Formula, Space group, Functional, Computed Eg^dir [eV]
Ba₂ZrTiO₆, "Fm-3m, No. 225", HSE06, 3.87